| compound | symmetry | system | theory | remark | result |
|---|---|---|---|---|---|
| β-Si3N4 | P63/m | C on Si's site, neutral, 1e20 defects/cm³ | r2SCAN + T-matrix and Boltzmann transport | this method missed its lab check; this method makes the pure crystal's conductivity far too high | average rate of phonon scattering by defects at 2 THz 0.14 ns⁻¹; average rate of phonon scattering by defects at 3 THz 1.2 ns⁻¹; average rate of phonon scattering by defects at 4 THz 2.5 ns⁻¹; average rate of phonon scattering by defects at 6 THz 12 ns⁻¹; average rate of phonon scattering by defects at 8 THz 39 ns⁻¹; average rate of phonon scattering by defects at 12 THz 71 ns⁻¹ |
| hydroxylated (001) face of monoclinic-phase HfO2 with bridge-bonded OH at an areal density of 7.6 nm⁻² | - | band of the bend of OH bonded to two Hf (the 3rd highest in wavenumber of 3 such; 2 modes per cell) at the reacting site before the step O-H* + SiMe3(NMe2) → O-SiMe3* + HNMe2, in-plane cell area of 1.1 nm² | r2SCAN+rVV10 | such values missed their lab check in r2SCAN+rVV10; less sure, as it couples to atoms that were held | harmonic wavenumber of the lowest mode in the band 625 cm^-1; highest harmonic frequency in the band 636 cm^-1 |
| gas-phase reaction Ti(NMe2)(OiPr)3 → Ti(NMe2)(OiPr)2 + OiPr | - | - | PBE0-D3(BJ) | - | Ti-O bond distance to the departing ligand in the reactant complex 1.801 angstrom; total Mayer-Wiberg bond order to the leaving ligand 0.95; relaxed stretching force constant of the bond being broken 342 N/m; net Bader charge on the leaving group in the reactant -0.59 e; electronic dissociation energy to frozen fragments 468 kJ/mol |
| niobium | Im-3m, cubic | tensile loading in the [100] direction, uniaxial stress state | DFT (PBEsol) | past the first instability in r2SCAN | tensile Cauchy stress σ at a strain of 7.5% 11.6 GPa; tensile Cauchy stress σ at a strain of 10% 14.7 GPa; tensile Cauchy stress σ at a strain of 12.5% 16.9 GPa; tensile Cauchy stress σ at a strain of 15% 18.4 GPa; tensile Cauchy stress σ at a strain of 17.5% 19.2 GPa; tensile Cauchy stress σ at a strain of 18.8% 18.9 GPa |
| low-cristobalite SiO2 (101) facet terminated by single silanols at 4.9/nm² | - | surface O atom (bonded to Si, and to Hf of the adsorbate; 0.4 Å below the adsorbate-free surface's top heavy atom) beside the adsorbed product of the step O-HfCl3* + MeNH2 → O-HfCl2(NHMe)* + HCl (earlier: HfCl4 binds at O-H and loses Cl as HCl), at a coverage of 0.61/nm² | r2SCAN+rVV10 | the product may have lower forms | oxygen–silicon bond length 1.61 angstrom; bond length between surface O and adsorbate Hf 1.94 angstrom |
| amorphous InGaZnO4 | - | O atom (neighbours Zn at 1.94 Å (which has 4 O), Zn at 1.95 Å (4 O), In at 2.11 Å (5 O), Zn at 2.33 Å (5 O)), sample 1, generated by quenching, no defect introduced, smeared by 1 eV, energy axis anchored to the peak position measured for ZnO | r2SCAN with a full core hole | such values missed their lab check; a learned potential made the glass | photon energy at which the O K-edge absorption cross section first reaches 0.25 Mb 531.86 eV; E_centroid (O K-edge XAS, 528–548 eV) 538.27 eV; O K-edge XANES peak energy (peak 1 of 2) 535.0 eV; O K-edge absorption peak energy (2nd of 2 peaks) 542.8 eV |
| CH3O* on F-precovered Mo(110), 10.7 F nm⁻² | - | in-plane cell area 1.12 nm² | r2SCAN+rVV10//rev-vdW-DF2 | the same calculation in rev-vdW-DF2 missed its lab check on clean surfaces; the layer has a lower arrangement that the search missed | energy of formation from CH4(g), H2O(g) and H2(g) -0.55 eV; coverage-induced change in adsorption energy from the clean surface (positive if weaker) 0.02 eV |
| gas-phase dissociative ionization e⁻ + SiHMeCl2 → SiMeCl2 + H⁺ + 2 e⁻ | - | - | PBE0-D3(BJ)//ωB97X-D3(BJ) | not checked against measurements | minimum energy thermochemically required for the reaction at 0 K 17.35 eV |
| the reaction cyclo[C(CCH2)CHCH(O)CHCH]* → cyclo[C(CCH)CHCH(O)CHCH]* + H* on Ru(10-11) | - | - | r2SCAN+rVV10//rev-vdW-DF2 | not checked against measurements | energy of reaction with all species adsorbed separately -0.47 eV |
| AlH2(N(CH3)3)(a) → AlH(N(CH3)3)(a) + H(a) on iridium(111) | - | - | rev-vdW-DF2 | this method puts whole depositions too far uphill; a bond is so stretched that an adsorbate may be little more than its pieces | energy of reaction with all species adsorbed separately -0.02 eV |
| the gas-phase ion-pair formation e⁻ + GeMe2(NH2)2 → GeMe2(NH2)⁺ + NH2⁻ + e⁻ | - | - | B2GP-PLYP-D3(BJ)//ωB97X-D3(BJ) | not checked against measurements | minimum energy thermochemically required for the reaction at 0 K 8.97 eV |
| Y2O3(111) (bixbyite, hydroxylated, bridging OH: 3.1 nm⁻²) | - | surface Y atom (bonded to 5 O; 1.2 Å below the surface's top heavy atom; one of 3 alike) | r2SCAN ΔSCF on r2SCAN+rVV10 geometries | its lab check passed, but had no case like this; its calibration, in a metal, may not carry over; less sure for a transition metal in a compound | vacuum-referenced Y 3d5/2 core-level binding energy calibrated against one experimental peak 160.03 eV |
| zircon-type hafnium silicate | - | N–H complex (N_O–H_i), charge 0, C1 symmetry, local vibrational mode: the highest of 3, mainly a stretch of N-H | r2SCAN meta-GGA | - | anharmonic fundamental wavenumber without mode coupling 3212 cm^-1; anharmonic v = 0 → 2 transition wavenumber 6266 cm^-1; anharmonic fundamental frequency with H replaced by D 2372 cm^-1; ν(H)/ν(D) (anharmonic) 1.354; relative anharmonic shift from the harmonic wavenumber -4.6 % |
| a-MgSiO3 | - | reaction Si-O + NH3 → Si-NH2 + H-O of one molecule with one Si-O bond, scission of a representative 1.63 Å bond, with 4 O around the attacked silicon and 2 Si subtending 125° at the leaving oxygen | rev-vdW-DF2 on r2SCAN+rVV10 geometries | the same calculation in r2SCAN+rVV10 missed its lab check on reaction energies; a learned potential made the glass; other bonds change too; the search is unsure in glasses with a metal | reaction energy relative to the gas-phase molecule and the pristine glass (negative = exothermic) 1.73 eV |
| excess Rh atom in non-crystalline HfO2 | - | for q = 0, averaged over cells with only the lowest-energy site of each counted | r2SCAN+rVV10 on r2SCAN geometries | not checked against measurements; a learned potential made the glass; the glass settled further in some cells | solution energy referenced to bulk Rh 2.16 eV; E_sol vs. isolated Rh atom -3.63 eV |
| the reaction Al(N(CH3)2)2* + TiCpCl3* → Al(N(CH3)2)2Cl* + TiCpCl2* on Al-terminated γ-TiAl(110) | - | - | harmonic transition-state theory on optB88-vdW//rev-vdW-DF2 | the same calculation in rev-vdW-DF2 missed its lab check on barriers; close to its periodic image, so may depend on the cell's size | log10 of the backward rate constant in site⁻¹ s⁻¹ at 300 °C and unit coverages 5.3 |